Calculations on In in I4/mmm, no. 139 (r2SCAN-relaxed structure) with r²SCAN yield a ballistic-limit conductance per cross-sectional area, current crossing the (001) plane of 1.08 ×10¹⁵ S/m², a ballistic-limit conductance per cross-sectional area, current crossing the (100) plane of 0.964 ×10¹⁵ S/m², a ballistic-limit conductance per cross-sectional area, current crossing the (110) plane of 1.04 ×10¹⁵ S/m², a ballistic-limit conductance per cross-sectional area, current crossing the (101) plane of 1.02 ×10¹⁵ S/m² and a ballistic-limit conductance per cross-sectional area, current crossing the (111) plane of 1.02 ×10¹⁵ S/m².
With ωB97X-D3(BJ), we obtain for the gas-phase oxidative addition Rh(acac)(cod) + HI → RhH(acac)(cod)I (acac: acetylacetonate, cod: 1,5-cyclooctadiene) a d(I–H) of the broken bond in the product of 2.79 Å, an I-H Mayer BO (cleaved bond, product) of 0.03, a r(Rh–I) for the bond formed in the product of 2.61 Å, a Mayer bond order of the new Rh-I bond in the product of 0.91, a r(Rh–H) for the bond formed in the product of 1.52 Å and a Mayer bond order of the new Rh-H bond in the product of 0.84.
With LAK on r2SCAN geometries, we obtain for an O atom (neighbours In at 2.05 Å (which has 4 O), In at 2.16 Å (6 O), In at 2.16 Å (5 O); 3.52 Å from the defect) at an O vacancy (charge +1; the missing O was bonded to 4 In; nearest metals In at 1.9 Å, In at 2.2 Å, In at 2.3 Å, In at 2.6 Å and In at 3.6 Å) in amorphous In2O3 (remark: a learned potential made the glass; it may ionize in a larger cell; this form is never the stable one in HSE06) a s-orbital spin population in the atom's PAW sphere of 0.002 electrons and a n$_p$↑ − n$_p$↓ within the atomic PAW sphere of 0.044 electrons.
Calculations on the HfO$_2$ (010) surface (polar orthorhombic phase, space group Pca2_1, No. 29) (polar axis c, with water at a chemical potential of -1.5 eV from a free molecule's energy at 0 K, lowest termination found) with r2SCAN+rVV10 (remark: this method missed its lab check) yield a surface energy of 1.69 J/m².
Calculations on a Si atom (bonded to 4 Si at 2.35 to 2.36 Å; 9.5 Å into the Si from the interface) in a stack of (110)Si/SiO$_2$ structure (model no. 2) with r2SCAN ΔSCF on HSE06 geometries (remark: atoms' shifts narrowly missed their lab check; one small model of the interface; the frozen core made Si's shifts 12% too large in test molecules) yield a Si 2p CLS vs. mean BE inside the Si of 0.01 eV.
Calculations on the second transition state in the aqueous oxidation of the Si-Si bond of SiH(OH)-Si on an edge of a ten-atom cage cut from silicon and capped with H, as on a (100) face (a cluster model of silicon) by HO2⁻ (3 further explicit waters, etchant at 1 mol/L, multistep oxidation; at this point: Si-O forms, Si-Si breaks, O-O breaks and H transfer) with ωB97M-V/SMD//B3LYP-D4 yield a bond order (Wiberg) of the Si–Si linkage to the departing fragment of 0.64, a q$_{IAO}$(central Si) of 0.96 e and a partial charge on the leaving silicon from intrinsic atomic orbital analysis of -0.04 e.
With r2SCAN+rVV10, we obtain for polar orthorhombic (Pca21) Hf$_{0.5}$Zr$_{0.5}$O$_2$ with Pb on 6.25% of the cation sites and compensating vacancies on 3.12% of the O sites (unstressed, disorder represented by a single Hf$_{15}$Zr$_{15}$Pb$_2$O$_{62}$ quasirandom cell) an O effective coordination number of 3.3 and a mean O bond length of 2.135 Å.
With r²SCAN, we obtain for non-polar orthorhombic (Pbcn) HfO2 with uncompensated vacancies on 1.56% of the O sites (clamped to the polar phase's (001) plane at -2% biaxial strain, in its own lowest orientation, Hf32O63 cell) (remark: not checked against measurements) a theoretical energy gap (counting any defect levels) of 2.19 eV.
With HSE06 on r2SCAN+rVV10 geometries, we obtain for multilayer MoSe$_2$ with 6 layers in AbA–BcB–AbA–BcB–AbA–BcB registry (stacking order: bottom → top, anions: uppercase) (remark: not checked against measurements) a layer-projected weight of the valence band maximum (VBM) on layer 6 from the bottom of 3 %, a conduction-band minimum (CBM) located 0.56 of the way from Γ to K, measured from the upper-surface vacuum level of -3.949 eV, a projected weight of the lowest-energy conduction band state on layer 1 from the bottom of 6 %, a projected weight of the lowest-energy conduction band state on layer 2 from the bottom of 15 %, a projected weight of the lowest-energy conduction band state on layer 3 from the bottom of 30 % and a projected weight of the lowest-energy conduction band state on layer 4 from the bottom of 25 %.
With harmonic transition-state theory on rev-vdW-DF2, we obtain for the reaction SiF* + H* → HF* + Si* on Ni/Si-terminated NiSi(111) (remark: this method missed its lab check on barriers) a lg(k$_f$/s⁻¹) at 200 °C, site-normalised, unit coverages of -9.3, a lg(k$_f$/s⁻¹) at 300 °C, site-normalised, unit coverages of -5.4, a lg(k$_f$/s⁻¹) at 400 °C, site-normalised, unit coverages of -2.7 and a lg(k$_{rev}$/s⁻¹) at 300 °C, site-normalised, unit coverages of 8.5.
With B3LYP-D4/C-PCM, we obtain for the second intermediate in the aqueous cleavage of the Ge-O bond of Ge(OH)3-OH by HF (3 further explicit waters, etchant at 1 mol/L, associative path; at this point: adduct) a Ge–O distance to the leaving group of 1.800 Å, a new Ge–F bond length of 1.845 Å and a bond angle between the newly attached and departing groups of 93 degrees.
With HISS, we obtain for a vacant O site with 2 additional Cl near the a-SiO$_2$/a-InGaZnO$_4$ interface (model #2) (1.2 Å deep in a-InGaZnO$_4$, measured from interface 1) (remark: one site in one model; a metastable level in HSE06; includes a wider rearrangement of the stack; the same calculation in HSE06 missed its lab check) a defect level (+2/+1) above E$_V$ of a-InGaZnO$_4$ of 2.28 eV and a defect level (+1/0) above E$_V$ of a-InGaZnO$_4$ of 1.01 eV.
Calculations on interstitial K ($\mathrm{K_{i}}$) diffusion in Si (path: the lowest for long-range travel, charge +1) with HSE06 yield an activation barrier for hopping of 1.52 eV.
Calculations on an Al vacancy in AlN (charge 0, spin 3/2, about C3v symmetry, nucleus: Al with 4 N at 1.87 to 1.89 Å, 1.88 Å from the atom with the most spin, mean of 3 alike) with HSE06 (remark: the isotropic part lacks core polarization) yield an isotropic component of the aluminum-27 hyperfine interaction of -7.32 MHz and a b(²⁷Al) = (A$_∥$ − A$_{iso}$)/2 of 0.44 MHz.
Calculations on interstitial F next to interstitial H in InGaZnO4 in P2/m (Ga and Zn ordered in rows, charge 0, C1 symmetry, local vibrational mode: the 3rd highest of 6, a bend or wag of H across its bond to O) with RPBE at r2SCAN's lattice yield a harmonic vibrational frequency (84-site supercell, single k-point) of 840 cm-1.
With r2SCAN+rVV10, we obtain for zinc blende Ga0.75Sc0.25N with Lu on 8.33% of the cation sites (stress-free, one quasi-random Ga32Sc12Lu4N48 cell) a N effective coordination number of 3.9 and a mean N bond length of 1.998 Å.
Calculations on AlN:B (8.33 cat%), layered hexagonal structure with the layers fixed flat (+3% biaxial strain relative to the wurtzite phase's (0001) plane, one Al$_{44}$B$_4$N$_{48}$ SQS cell) with r²SCAN (remark: not checked against measurements) yield a lattice parameter a of 3.157 Å and a c lattice parameter of 4.386 Å.
With rev-vdW-DF2, we obtain for gaseous Zn(C14H28N3OS)2 (C14H28N3OS has SMILES CC(C)N(C(=O)N=C([S-])N(C(C)C)C(C)C)C(C)C) (from the crystal with space group P21, 2 formula units per primitive cell) a dipole moment μ of 3.37 D, a lowest harmonic vibrational frequency of 11 cm-1, a mean distance between bonded zinc and oxygen atoms of 2.002 Å and a mean distance between bonded zinc and sulfur atoms of 2.274 Å.
With r2SCAN + SOC + Boltzmann transport with a constant mean free path, we obtain for Ni$_3$Pb$_2$S$_2$ in R$\bar{3}$m, no. 166 (r2SCAN-relaxed structure) (remark: the same calculation in r2SCAN missed its lab check) a weak-field ordinary Hall coefficient at 295 K with the magnetic field along the a axis of -5.44 ×10⁻¹⁰ m³/C, an ordinary Hall coefficient R$_0$ in the low-field limit (T = 295 K, H ∥ c, negative for electrons) of -5.74 ×10⁻¹⁰ m³/C and a directional mean of the ordinary Hall coefficient for ω$_{cτ}$ ≪ 1 at 295 K (R$_H$ < 0 for electrons) of -5.54 ×10⁻¹⁰ m³/C.
With r²SCAN, we obtain for the asymmetric 52.2° grain boundary (5 -11 3)/(-5 -9 7) (Σ31) in fcc Rh a circumradius of the largest empty Delaunay sphere through the nuclei of 2.09 Å.
With r2SCAN+rVV10, we obtain for initially clean rutile TiO$_2$(110) with 5.2 adsorbed HBr molecules per nm² (surface unit cell of 1.15 nm²) (remark: from a provisional projection; sensitive to the slab's thickness) a mean ICOHP for H-O pairs where the added H binds to 1 O of -9.06 eV and an avg. H-O bond order from ICOBI, added H on 1 O of 0.73.
Calculations on the (22$\bar{4}$7)[1$\bar{1}$00] symmetric tilt grain boundary of hcp Ru with PBEsol + Landauer transport (remark: the same calculation in r2SCAN missed its lab check) yield a specific resistance of 0.719 fΩ m², a R̄ of 55.7 % and an area-normalised Landauer conductance, G/A of 0.7741 ×10¹⁵ S/m².
With r2SCAN on r2SCAN+rVV10 geometries, we obtain for reacted F2 (split into 2 × F (on Zr)) on hydroxylated monoclinic ZrO2(-111), with 4.5 bridging OH per nm² (coverage 0.75 per nm²) (remark: other products may be lower) an adsorption-induced vacuum level shift ΔE$_{vac}$ (relative to the surface without adsorbate) of 0.35 eV.
Calculations on a knocked-on nitrogen atom in Si$_3$N$_4$ (β-Si$_3$N$_4$ type, PKA site: off 3-fold axes, CN = 3 (Si), cell: 182 atoms, 0 K, recoil angle to a neighbor→PKA bond vector ≈ 3°, to a PKA→neighbor bond vector = 54°, to c = 93°, impact parameter b = 0.2 Å for N at 4.2 Å along the recoil direction, E$_{PKA}$ = 20.6 eV, one trajectory) with r2SCAN molecular dynamics yield a PKA displacement at t = 2.72 fs of 0.45 Å, a PKA displacement at t = 3.44 fs of 0.56 Å, a PKA displacement at t = 5.79 fs of 0.89 Å, a PKA displacement at t = 8.5 fs of 1.22 Å, a PKA displacement at t = 11.61 fs of 1.54 Å and a PKA displacement at t = 17.96 fs of 2.09 Å.
With HSE06-D3//r2SCAN+rVV10, we obtain for GaMe3 adsorbed on α-cristobalite SiO2(101) with 4.9 F per nm² (undissociated, 0.61 molecules/nm²) (remark: not checked against measurements) an adsorption energy, negative when adsorption is favourable of -0.47 eV.
Calculations on the AbA CaC AbA BcB stacking configuration of 4-layer WS$_2$ (stacking order: bottom → top, anions: uppercase) with optB86b-vdW (remark: not checked against measurements) yield an energy of the valence band top measured from the vacuum level above of -5.419 eV and a vacuum-aligned CBM (top-side vacuum reference) of -4.266 eV.
With r2SCAN + SOC, we obtain for MgIn in P4/mmm, no. 123 (remark: not checked against measurements) a λ of 0.494, a λ$_{tr}$ (∥ a) of 0.435, a transport electron-phonon coupling constant λ$_{tr}$ along c of 0.449 and an ω$_{log}$ of 10.6 meV.
Calculations on an isolated slab with 6 metal-atom layers built from bulk P21/c Hf$_{0.5}$Zr$_{0.5}$O$_2$ in the (010) orientation (alternating Hf and Zr planes, 1 HCl adsorbed per 27 Å² cell on each surface) with r2SCAN+rVV10 (remark: not checked against measurements; sensitive to the arrangement of H) yield an effective coordination number (ECN) in cation layer 1, counting from the face with higher E$_{vac}$ of 6.1, an effective coordination number (ECN) in cation layer 2, counting from the face with higher E$_{vac}$ of 6.7, an effective coordination number (ECN) in cation layer 3, counting from the face with higher E$_{vac}$ of 6.7, an effective coordination number (ECN) in cation layer 4, counting from the face with higher E$_{vac}$ of 6.7, an effective coordination number (ECN) in cation layer 5, counting from the face with higher E$_{vac}$ of 6.6 and an effective coordination number (ECN) in cation layer 6, counting from the face with higher E$_{vac}$ of 6.1.
With r2SCAN + SOC + Boltzmann transport with a constant mean free path, we obtain for SrPb$_3$ in Pm$\bar{3}$m, no. 221 (r2SCAN-relaxed structure) (remark: not checked against measurements; the lattice has imaginary phonons at 295 K in one or more functionals) a relative resistivity change in a transverse magnetic field (orbital effect, averaged over three axes, B times mean free path of 100 T nm) of 3.7 %, a relative resistivity change in a transverse magnetic field (orbital effect, averaged over three axes, B times mean free path of 1000 T nm) of 76 %, a longitudinal orbital MR ratio [ρ(B) − ρ(0)]/ρ(0) at Bℓ = 100 T nm, three-axis mean of 0.80 % and a longitudinal orbital MR ratio [ρ(B) − ρ(0)]/ρ(0) at Bℓ = 1000 T nm, three-axis mean of 9.5 %.
Calculations on F_O in amorphous In-Zn oxide (In:Zn = 5:1) (O site, originally CN = 3 with r(O–In) = 2.09, 2.10, 2.16 Å, E$_C$ − E$_F$ = 0, w.r.t. ½F$_2$ and ½O$_2$) with DD-PBE0 (remark: a learned potential made the glass; not checked against measurements; one site in one model; may include the glass's own relaxation) yield a formation energy in charge state +1 of -1.08 eV.
Calculations on parallel-stacked bilayer WSe$_2$ in AbA AbA registry (biaxial strain ε = +1%, site order: bottom to top, uppercase = anion) with HSE06-D3(BJ) on r2SCAN+rVV10 geometries (remark: not checked against measurements; sensitive to the layer spacing, which this method didn't relax) yield a total energy minus that of the AbA BcB stacking sequence of 143.33 meV per unit cell.
With r2SCAN + Landauer transport, we obtain for bcc Mo asymmetric Σ75 (3 $\bar{4}$ 0)/(2 $\bar{1}$1 10) GB, 52.2° misorientation, with interstitial N (position 1 in the MLIP stability order of 147 sites (most stable = 1), coverage of 0.67 solute atoms per nm²) (remark: this method missed its lab check on pure metals' clean boundaries) a solute-induced increase in specific grain boundary resistance of 0.024 fΩ m², a specific resistance of 0.969 fΩ m², a mean electron reflectance with the (3 $\bar{4}$ 0) grain as the incident side of 53.6 %, a mean electron reflectance with the (2 $\bar{1}$1 10) grain as the incident side of 52.9 % and an area-normalised Landauer conductance, G/A of 0.5501 ×10¹⁵ S/m².